First-principles data

Calculations on Hf₅TaSiC₃ (space group P3m1) with r2SCAN-L yield a theoretical electronic band gap of 0.0 eV.

With HSE06, we obtain for NaPb₃Ta₂O₉ (space group P3̄m1) a theoretical electronic band gap of 0.0 eV.

With r²SCAN, we obtain for Sc₆Bi₂SbSe₃ (space group C2/m) a theoretical electronic band gap of 0.0 eV.

Calculations on SrBi2O4 (space group C2/m) with GLLB-SC yield a theoretical electronic band gap of 5.0 eV.